Calculated properties

Formula; Space group; Case; Theory; Remark; Result
SrAsH; R3m; -1.5% biaxial strain in the (0001) plane; DFT-r2SCAN; -; "photon energy at which the absorption coefficient reaches 10 μm⁻¹ 2.169 eV; reflectivity R(λ = 589 nm) 28.17 %; n at 589 nm 3.210; absorption index k at 589 nm 0.391; n at 193 nm 2.042; absorption index k at 193 nm 1.917"
In3AlP4; R-3m; -; DFT-PBEsol; doubtful; DOS within ~0.2 eV of EF 0.468 states/eV per atom
D019 Fe3Ge; -; -; PBEsol+DMFT; -; calculated E_gap 0.00 eV
CsCl-type CoSi; Pm-3m; +1.6% uniaxial strain along [001], other dimensions held; PBEsol+DMFT; -; "maximum PM-phase persistent d-shell moment 0.274 μ_B; largest instantaneous d-shell moment m_inst 1.321 μ_B; quasi-particle mass in units of the bare band mass 1.478"
SrKCO3F; P-6m2; -3% biaxial strain in the (0001) plane, other dimensions held; PET-OMAD-S (machine-learned potential); -; "E_strain 12.29 meV/atom; direction-averaged in-plane stress σip (positive for tension) -4.510 GPa"
K2RbFrCl4; P2/m; -; DFT-r2SCAN; -; conduction-band effective mass 0.43 m_e
Hf2Zr2Se7Te; Pm; -1.5% uniaxial strain along [100]; BEEF-vdW; -; V/N 28.1 A^3/atom
TaCo; Pm-3m; -; DFT-HSE06; not the ground state; calculated E_gap 0.00 eV
SnTiHfS6; Cm; -; rev-vdW-DF2; -; formation enthalpy -1.19 eV per atom
C23H12F3NO6S4; P-1; -; HSE06+D3(BJ); -; calculated E_gap 1.80 eV
Gd2Sc2O; P4/mmm; at 8 GPa; MACE-MPA-0 (machine-learned potential); -; V/N 20.3 A^3/atom
ordered In0.625Ga0.25Al0.125N; P3m1; -; DFT (LDA); -; calculated E_gap 0.24 eV